## orthorhombic PrInSe2 (Amm2)
MVS results
density of states within about 0.2 eV of the Fermi energy: 0.727 states/eV per atom
mean Fermi speed: 1.048 10⁵ m/s
electron spin polarization in an energy window around EF: 82.88 %
maximum spin magnetic moment on a single atom: 2.012 μB

## cubic CaZn3Se4 (P-43m)
PET-MAD-S 1.6 (machine-learned potential) results
formation energy from the elements: -1.08 eV/atom

## orthorhombic ordered In0.6Ga0.4P0.6As0.4 (Imm2), +1% equibiaxial strain in (001)
hybrid DFT (HSE06) results
a: 4.140 angstrom
length of lattice vector b: 4.140 angstrom
length of lattice vector c: 28.92 angstrom
mass per unit volume: 4.868 g/cc
mean distance to the closest neighbouring atom: 2.494 angstrom
shortest In–neighbor distance in the first coordination shell: 2.549 angstrom

## tetragonal Zn3Cu (I4/mmm)
hybrid DFT (HSE06) results
wavenumber of the lowest-lying optical phonon at the Brillouin zone centre (negative if imaginary): 131.2 1/cm

## tetragonal ReNi8 (I4/mmm)
DFT (PBEsol) results
K0: 252 GPa

## WOBr3 (C2/m)
rVV10 results
computed E_gap: 0.00 eV

## hexagonal KCuSe (P6_3/mmc)
hybrid DFT (HSE06) results
computed E_gap: 1.30 eV

## MgZnTe2 (I-42d), +1% biaxial strain in the (110) plane, other dimensions held
HSEsol+SOC results
wavenumber of the lowest-lying optical phonon at the Brillouin zone centre (negative if imaginary): 57.42 1/cm